compound	system	method	remark	result
gaseous SiH2ISiCl2I	-	ωB97X-D3(BJ)	-	electric dipole moment 1.03 D
an extra Ti atom in amorphous NbN	relaxed from the largest voids, mean over sites	RPBE on r2SCAN geometries	not checked against measurements; a learned potential made the glass; the glass settled further at some sites	formation energy with μ_Ti = E(bulk Ti) -1.13 eV
bare W(110) versus amorphous SiO2 with 4.1 OH per nm²	initial uptake of HfCl4 after the inhibitor acetic acid (100 Pa; a full layer wherever it stays), precursor at 10 Pa	transition-state theory on r2SCAN+rVV10 (no better than guessing on published processes)	this method missed its lab check on sticking probabilities; first steps on ideal surfaces, not a film's selectivity; one patch of a glass that a learned potential made; the limits are for a further step that takes 1 s or no time; the slab has a lower form; this approach missed its lab check on selectivity; uptake on SiO2 may be too low; uptake on W(110) is rough	lower limit of log10 r_uptake(W(110)) − log10 r_uptake(SiO₂) at 150 °C -21.6; lower limit of log10 r_uptake(W(110)) − log10 r_uptake(SiO₂) at 250 °C -18.0; upper bound on log10 of the uptake-rate ratio, W(110) to SiO₂, at 150 °C -11.3; upper bound on log10 of the uptake-rate ratio, W(110) to SiO₂, at 250 °C -9.3
Si₃N₄/GaN (polar faces)	Si atom (bonded to 3 N at 1.65 to 1.72 Å and 1 Si at 2.26 Å; 2.1 Å from the defect's centre; 5.0 Å into the amorphous Si3N4 from the interface at the N face (000-1) of GaN) at an N vacancy (charge +1; 5.1 Å into the amorphous Si3N4 from the interface at the Ga face (0001) of GaN) in a stack	PBEsol ΔSCF on HSE06 geometries	atoms' shifts narrowly missed their lab check; one small model of the interface; includes a wider rearrangement of the stack; atoms move off their sites; the frozen core made Si's shifts 12% too large in test molecules	Si 2p chemical shift relative to the same atom in the absence of the defect -0.49 eV; Si 2p ΔBE, initial-state part (with defect minus without, same atom) -0.43 eV; final-state (screening) contribution to the Si 2p binding energy shift relative to the same atom in the defect-free structure -0.06 eV